tetragonal Ca₂Ni₃RuGe₄ in No. 115 by r2SCAN -> bulk modulus K 115 GPa
trigonal BaMgCdCl₆ in No. 163 by r2SCAN with spin–orbit coupling -> SOC-corrected r2SCAN band gap 5.10 eV